zinc-blende SiC, vanadium substitutional on silicon, 3C polytype, charge 0, spin 1/2, about D2d symmetry, nucleus: V with 4 C at 1.96 Å, part of the defect and with the most spin / r²SCAN on HSE06 geometries (remark: not checked against measurements) / ⁵¹V quadrupolar coupling constant: -6.50 MHz